Calculated properties

Formula; Symmetry; System; Theory; Remark; Result
IrO2; P42/mnm; neutral Ir vacancy, 24-atom cell; BLYP; -; near-Fermi-level density of states (DOS, window half-width ≈ 0.4 eV) 0.572 states/eV per atom
SrMn2As2; P-3m1; neutral missing Mn atom (v_Mn), 30-atom cell; DFT-PBEsol; not the ground state; "near-Fermi-level density of states (DOS, window half-width ≈ 0.4 eV) 0.768 states/eV per atom; near-EF spin polarization -8.32 %; net μ_spin per cell 26.37 Bohr magnetons; maximum local spin moment 2.811 Bohr magnetons"
LiAl; R-3m; neutral Li vacancy, under +2% of biaxial strain in the (111) plane, 32-atom cell; DFT-PBEsol; -; near-Fermi-level density of states (DOS, window half-width ≈ 0.4 eV) 0.147 states/eV per atom
L11 PdPt; -; substitutional Zn on the Pd site (Zn_Pd), 1 in 16; DFT (LDA); doubtful; near-Fermi-level density of states (DOS, window half-width ≈ 0.4 eV) 1.389 states/eV per atom
RuRh3Ni2; C2/m; -; DFT-PBEsol; -; "near-Fermi-level density of states (DOS, window half-width ≈ 0.4 eV) 1.534 states/eV per atom; near-EF spin polarization -0.66 %; maximum local spin moment 0.166 Bohr magnetons"
Hf3Ta2S6Se4; P3m1; substitutional P on the Se site (P_Se) (site 4 of 4), 1 in 12; PBE+D3(BJ); -; near-Fermi-level density of states (DOS, window half-width ≈ 0.4 eV) 0.339 states/eV per atom
Ti2CuAl; Cmmm; -; optB88-vdW; -; near-Fermi-level density of states (DOS, window half-width ≈ 0.4 eV) 0.982 states/eV per atom
ThAl2; Fd-3m; substitutional Zn on the Al site (Zn_Al), 1 in 16; r²SCAN+rVV10; -; near-Fermi-level density of states (DOS, window half-width ≈ 0.4 eV) 0.756 states/eV per atom